When the reaction O-H* + MoOF4 → O-MoOF3* + HF at a full inhibitor layer of acetic acid (bound by AcOH + OH* → C2H3O2* + H2O; 3.4 per nm²), less one molecule per cell, on amorphous SiO2 with 4.1 OH per nm² (1.45 nm² cell) is calculated with r2SCAN+rVV10 (remark: not checked against measurements; one patch of a glass that a learned potential made; the slab has a lower form), the transition-state energy relative to the separated reactants is 0.04 eV, the ETS − EIS, with the adsorbed state as initial state (IS) is 1.13 eV, the inhibitor-induced shift in transition-state energy (inhibited minus uninhibited surface, each at its best site) is 0.63 eV, the final-state energy with products adsorbed, relative to reactants at infinite separation is -0.80 eV and the E(separated products) − E(separated reactants) is 0.00 eV.
We ran rev-vdW-DF2//r2SCAN+rVV10 on the reaction O-H* + HfCpCl3 → O-Hf(C5H5)Cl2* + HCl (HfCpCl3 = trichloro(cyclopentadienyl)hafnium) on β-Si3N4(0001) with 6.0 OH and 6.0 NH per nm² (1.50 nm² cell) (remark: r2SCAN+rVV10 missed its lab check on barriers; the slab has a lower form) and found that its transition-state energy relative to the separated reactants is 0.06 eV.
We ran r2SCAN+rVV10 on the reaction [C4H4S]* + Ru(tmm)(CO)3 → [C4H4S]Ru(tmm)(CO)2* + CO (Ru(tmm)(CO)3 = tricarbonyl(trimethylenemethane)ruthenium) at a full inhibitor layer of thiophene (bound by thiophene → C4H4S*; 2.5 per nm²) on clean (0001) facet of Ru (A = 1.57 nm² per cell) (remark: not checked against measurements; an unconfirmed saddle) and found that its transition-state energy relative to the separated reactants is -0.23 eV and its ETS − EIS, with the adsorbed state as initial state (IS) is 0.63 eV.